Computed values

Calculations on Ag1 Cu8 (space group No. 162) with r2SCAN yield a formation energy of 0.05 eV/atom.
Calculations on Ru3Pt5 (space group Cmmm) with SCAN (remark: doubtful: it includes the strain energy of another functional's geometry) yield a formation energy of 0.02 eV/atom.
With r2SCAN+SOC, we obtain for ordered Zr0.75Ti0.25Sb (space group No. 187) (P-6m2 ordered phase, 50% dissimilar pairs) (remark: doubtful: it includes the strain energy of another functional's geometry) a formation energy of -0.72 eV/atom.
Calculations on Cu1 Na2 S4 Sb1 (space group No. 121) with HSE06 (remark: doubtful: it includes the strain energy of another functional's geometry) yield a formation energy of -0.61 eV/atom.